Computed values

Task: estimate the LAK on r2SCAN geometries result for an O atom (bonded to 1 In, 1 Ga and 1 Zn; 3.90 Å from the defect) at an O vacancy holding one H (charge +1; as H on metal; the missing O was bonded to 3 In; nearest metals In at 2.0 Å, In at 2.1 Å, In at 2.3 Å, Zn at 3.1 Å and In at 3.1 Å) in InGaZnO4 in the amorphous phase (remark: such values missed their lab check; a learned potential made the glass).
Answer: ¹⁷O NMR quadrupolar coupling parameter C_Q 3.97 MHz

Task: estimate the transition-state theory on r2SCAN+rVV10 result for Mo(CO)6 adsorbed on a full inhibitor layer of hexafluoroacetylacetone (enol) (bound by Hhfac → C5HO2F6* + ½ H2; 2.6 per nm²) on pristine Mo(110) (supercell area of 1.54 nm²) (remark: not checked against measurements; with estimated vibrations).
Answer: Arrhenius activation energy Ea,des for desorption of the intact molecule, T = 250 °C 0.37 eV, log10(A_des / s⁻¹) for molecular desorption at 250 °C 16.4, log10 of the molecular desorption rate constant in s⁻¹ at 150 °C 11.9 and log10 of the molecular desorption rate constant in s⁻¹ at 250 °C 12.8

Q: What does r2SCAN+rVV10 give for GaN (wurtzite), Sb content 8.33% of cation sites (zero pressure, single Ga44Sb4N48 SQS realization, lowest switching path found with all atoms free to move independently, 48 f.u.) (remark: the saddle is unconfirmed)?
A: The average volume per cation in the transition-state structure is 23.96 Å^3, the (c/a)_TS is 1.660 and the calculated band gap Eg (at the transition state) is 0.72 eV.

Q: What does rev-vdW-DF2 give for aniline adsorbed on Ru(0001), with a quarter layer of O in hcp hollows (2×2) (0.99 intact molecules per nm²)?
A: The shortest N-Ru bond length between adsorbate and surface is 2.25 Å.

Task: estimate the harmonic transition-state theory on optB88-vdW//rev-vdW-DF2 result for the elementary step CHC* → CH* + C* on the Ru/Si-terminated (110) surface of RuSi in the CsCl structure (remark: the same calculation in rev-vdW-DF2 missed its lab check on barriers; a much lower path may exist).
Answer: decadic logarithm of the forward rate coefficient in s⁻¹ at 200 °C -3.1, decadic logarithm of the forward rate coefficient in s⁻¹ at 300 °C -0.4, decadic logarithm of the forward rate coefficient in s⁻¹ at 400 °C 1.5 and base-10 logarithm of the per-site reverse rate constant in s⁻¹ at 300 °C and unit coverages 3.8

Q: What does DFT (r2SCAN) give for a Ga atom (bonded to 4 O; 2.90 Å from the defect) at interstitial H (charge -1; as H on metal; nearest metals Ga at 1.7 Å, Ga at 2.0 Å, Ga at 2.2 Å, Ga at 2.7 Å and Ga at 2.9 Å) in amorphous oxide of Ga and Zn in the atomic ratio 5:1 (remark: not checked against measurements; a learned potential made the glass; usually not the lowest form at this charge; without the cell's charged background, about 0.2 eV higher per unit of positive charge; with the core hole its sign may differ)?
A: The initial-state Ga 1s core-level binding energy shift relative to the Ga average in the defect-free film is -0.07 eV and the initial-state Ga 1s core-level binding energy shift relative to the same atom in the defect-free structure is -0.01 eV.

Q: What does rev-vdW-DF2//r2SCAN+rVV10 give for the reaction [C3H7O]* + Mo(CO)6 → [C3H7O]Mo(CO)5* + CO at a full inhibitor layer of isopropanol (bound by iPrOH → C3H7O* + ½ H2; 4.0 per nm²), less one molecule per cell, on pristine W(110) (supercell area of 1.48 nm²) (remark: not checked against measurements; the top may be a constrained point on the way into the layer)?
A: The ΔETS (vs. separated reactants) is 0.53 eV.

Q: What does optB88-vdW//rev-vdW-DF2 give for the decomposition of surface-bound C2H5 to surface-bound C2H4 and hydrogen adatom on Ir(211) (remark: the same calculation in rev-vdW-DF2 missed its lab check)?
A: The intrinsic activation energy of the surface step, from the adsorbed reactant is 0.35 eV.